compound	symmetry	functional	result	measured
Bi2AsS	R-3m, No. 166	DFT (PBEsol)	lowest q = 0 optical phonon frequency ν_opt (minus sign if imaginary) 52.03 cm^-1	-
cotunnite (PbCl2)	Pnma	r2SCAN meta-GGA	computed widest gap in the density of states around EF 4.307 eV; computed energy separation between the highest filled and lowest empty states 4.307 eV	band gap = 4.88 eV (orthorhombic, 298 K)
Hf2NbCN2	I4mm, No. 107	r2SCAN meta-GGA	cell volume per atom 11.6 Å^3/atom	-
CsRbSb2S4	C2, No. 5	PET-OMat-S+D3(BJ) (machine-learned potential)	modulus of rigidity (Hill average) 5.39 GPa; E_Hill 14.54 GPa; νH 0.348; longitudinal wave speed cL in a polycrystal 2.523 km/s; vt (polycrystal) 1.218 km/s; elastic Debye temperature θD 126.2 K	-